Simulation summary

## TaI$_{5}$ (space group No. 12)
r2SCAN+rVV10 results
formation energy per atom: -0.5 eV/atom
experiment: TaI5 (phase not stated): formation enthalpy -79.7 kcal/mol, or -0.576 eV/atom (298 K)

## Sr$_{2}$SiO$_{3}$(CO$_{3}$) (space group No. 4)
r2SCAN meta-GGA results
average volume per atom: 14 Å^3/atom

## Sm2MoSiO8 (space group I-4m2), temperature: 1200
PET-OMat corrected by r2SCAN, by classical dynamics at 300 K results
linear thermal expansion coefficient at 300 K from molecular dynamics with a DFT-corrected potential: 4.3 ×10⁻⁶ K⁻¹

## TiNiSi-type MnNiSi
r2SCAN meta-GGA results
maximum local magnetic moment: 3.15 Bohr magnetons
saturation magnetisation μ_0M_s: 0.99 T
modulus of the electron spin polarization P(E$_{F}$): 10 %
experiment: saturation moment per atom 0.837 μB (orthorhombic Co2P type, powder, Faraday method)